Simulation summary

Calculations on a dangling bond of O3≡Si• type near the Si(001)/SiO2 interface (3.1 Å into the amorphous SiO2 from interface 1, total charge 0, reaction: Si• + H2O → Si-OH + H) with RPBE (remark: one path at one site in one model; the bonds that change differ from those named; the released atom ends up bonded, not free; not checked against measurements) yield a barrier height for the reverse reaction of 1.51 eV. Calculations on HF attack on a Ge(OH)3-OGe(OH)3 cluster representing GeO2 with Ge–O bond rupture in aqueous medium (+1 explicit H2O, [etchant] = 1 M, associative route) with ωB97M-V/SMD//B3LYP-D4 (remark: this method missed its lab check) yield a gas-phase ΔEel part of the activation Gibbs energy at 25 °C of -48.3 kJ/mol, a ΔΔG‡_solv (continuum model, 25 °C) of 29.0 kJ/mol, a ΔZPE term of the free-energy barrier ΔG‡ at 25 °C of 5.1 kJ/mol, a thermal correction to ΔH‡ at 25 °C (ZPE not included) of -3.6 kJ/mol and an entropic component of the activation free energy (−TΔS, 25 °C) of 53.1 kJ/mol. Calculations on a surface Zn atom (bonded to 3 O, and to N of the adsorbate; 1.1 Å below the adsorbate-free surface's top heavy atom) beside the adsorbed product of the step O-Sn(iPr)(NMe2)2* + H2O → O-Sn(iPr)(NMe2)(OH)* + HNMe2 (earlier: Sn(iPr)(NMe2)3 binds at O-H and loses NMe2 as HNMe2) on hydroxylated wurtzite ZnO(0001) (5.6 bridging OH/nm²) (coverage = 0.92/nm2) with PBEsol ΔSCF on r2SCAN+rVV10 geometries (remark: its lab check passed, but had no case like this; the slab has an unscreened polarization field; the slab's own field lowers the top's lines by roughly 0.2 eV against the substrate's; its calibration, in a metal, may not carry over; the product may have lower forms) yield a Zn 2p3/2 core-level binding energy (CLBE, from the surface's pre-adsorption vacuum level, aligned to one measured peak) of 1024.30 eV. With optB86b-vdW on r2SCAN geometries, we obtain for Zn migration by the vacancy mechanism in Zr (P63/mmc) (on Zr's site, paired with a vacancy of Zr) (remark: not checked against measurements) a migration energy in the (001) plane of 0.83 eV, an Em (3D), upper bound of 0.89 eV, a highest saddle-point energy for solute jumps, relative to the most stable solute–vacancy pair of 0.83 eV and a solute–vacancy binding energy (positive = attractive) of 0.03 eV. Calculations on the band of the up-and-down vibration of H bonded to three Ru (one mode per cell) at the reacting site after the step MeOH → OMe* + H* (MeOH dissociates at a bond to H) on Ru(0001), with a quarter layer of O in hcp hollows (2×2) (1.0 nm² cell) with GGA-PBEsol (remark: such values missed their lab check in r2SCAN+rVV10; the product may have lower forms) yield an ω_harm of 1170 cm^-1. With LAK on r2SCAN geometries, we obtain for an O atom (bonded to 1 In, 2 Ga and 1 Zn at 1.88 to 2.34 Å) in In-Ga-Zn oxide (amorphous, 1:2:1 metal atomic ratio) (defect-free, melt-quenched sample 8) (remark: such values missed their lab check; a learned potential made the glass) a C_Q(¹⁷O) of 3.41 MHz. With r2SCAN+rVV10 + SOC, we obtain for freestanding 1T-PtSe2 monolayer with one Sn adatom (remark: such values missed their lab check) an ε(-/0) − Ev of 1.43 eV, an Ec − ε(-/0) of -0.03 eV and a vacuum-referenced (0/-1) charge transition level of -4.32 eV. Calculations on the reaction NH2N(CH3)2(g) → NH2* + N(CH3)2* (dissociative adsorption; NH2 goes to the N rest atom and N(CH3)2 to the Al adatom) at an adatom and the nearest rest atom (bare Al and bare N) on clean AlN(000-1)-2×2 with Al adatoms (1.00 nm² cell) with HSE06-D3(BJ)//r2SCAN+rVV10 (remark: not checked against measurements) yield an adsorption energy before reaction (negative if bound) of -2.55 eV. Calculations on a Mn_Ti center in antiferrodistortive STO (charge 0, spin 3/2, about C1 symmetry, nucleus: Mn with 6 O at 1.86 to 1.96 Å, part of the defect and with the most spin) with PBEsol on HSE06 geometries (remark: not checked against measurements; some of the distortion may be the host's own; its structure isn't quite that of the measured centre) yield a ⁵⁵Mn quadrupole coupling constant CQ of 0.83 MHz. Calculations on a metal with a share of the trapped electrons at an O vacancy (charge 0) in amorphous indium gallium oxide with an atomic In:Ga ratio of 2:1 with LAK ΔSCF on r2SCAN geometries (remark: not checked against measurements; a learned potential made the glass; some sites may ionize in a larger cell; some sites aren't minima in HSE06; some sites include a lasting rearrangement of the glass) yield a Ga 2p XPS binding-energy shift from the element's average in the defect-free film (mean over 16 Ga-occupied sites) of -0.45 eV, a Ga 2p binding energy minus its mean value in the defect-free film (minimum over 16 Ga sites) of -0.89 eV, a XPS binding-energy shift of Ga 2p from the gallium average in the defect-free film (highest value among 16 sites where the probed atom is Ga) of 0.05 eV, a 1σ scatter in ΔEB(Ga 2p) over 16 sites where the atom is Ga of 0.26 eV, an average Ga 2p binding energy shift of the 12 Ga atoms coordinated by 3 O, with respect to the Ga average in the defect-free film of -0.45 eV and an average Ga 2p binding energy shift of the 4 Ga atoms coordinated by 4 O, with respect to the Ga average in the defect-free film of -0.44 eV. Calculations on chromium diffusion via vacancies in vanadium aluminum carbide (P63/mmc) (substituting for Al, as a complex with a vacant Al site) with r²SCAN (remark: this method missed its lab check; diffusion in real samples may be far faster) yield an activation energy of diffusion with equilibrium vacancies, referenced to bulk Al of 4.03 eV. Calculations on an NbOI2-type monolayer of NbOClBr (Cl and Br on alternate bridges, with the metals paired across Cl) (relaxed from a polar start) with r²SCAN (remark: the same calculation in r2SCAN+rVV10 missed its lab check) yield a metal-site polar displacement along the M–O chains of 0.130 Å. With r2SCAN on HSE06 geometries, we obtain for Cl on O's site next to Hf on Al's site in alpha-Al2O3 (R-3c) (charge +1, spin 1/2, about C1 symmetry, nucleus: Cl with 3 Al at 2.13 to 2.27 Å and 1 Hf at 2.37 Å, part of the defect, 2.37 Å from the atom with the most spin) (remark: the isotropic part lacks core polarization; in a test radical the isotropic part was over 25% off the all-electron value) a Fermi contact term for ³⁵Cl of 1.40 MHz and an anisotropic HFCC b for ³⁵Cl (A∥ = a_iso + 2b) of 1.15 MHz. Calculations on an In atom (with a share of the trapped electrons; neighbours O at 2.07, 2.08 and 2.32 Å; nearest metal In at 2.79 Å; 3.04 Å from the defect) at interstitial H (charge -1; as a hydroxyl; nearest metals Zn at 2.3 Å, Zn at 2.4 Å, In at 2.8 Å, Zn at 3.0 Å and In at 3.0 Å) in amorphous indium zinc oxide with an atomic In:Zn ratio of 1:2 with LAK ΔSCF on r2SCAN geometries (remark: not checked against measurements; a learned potential made the glass; it may ionize in a larger cell; metals trap two of the electrons, and in HSE06 such forms are almost never as stable as charge +1; without the cell's charged background, about 0.2 eV higher per unit of positive charge) yield an In 3d chemical shift in binding energy, referenced to the average of all In sites in the defect-free film of -0.25 eV. With r²SCAN, we obtain for C substituting for O, with H added, near the a-HfO2/a-InGaZnO4 interface (d_int = 0.9 Å (in a-InGaZnO4, from interface #1)) (remark: one site in one model; includes a wider rearrangement of the stack; its depth differs with its charge; the passivant doesn't stay bonded at the defect; not checked against measurements) an energy gain on capture of a free H atom (positive if bound), Fermi level at the a-InGaZnO4 valence band maximum of 4.35 eV. With HSE, we obtain for P on Si's site next to interstitial H in HfSiO4 (I41/amd) (charge -1, spin 1/2, about C1 symmetry, nucleus: P with 1 H at 1.40 Å and 4 O at 1.69 to 1.78 Å, part of the defect and with the most spin) (remark: this charge is never the stable one; the isotropic part lacks core polarization) an isotropic component of the phosphorus-31 hyperfine tensor of 2359 MHz and a b(³¹P) (A∥ = a + 2b) of 137 MHz.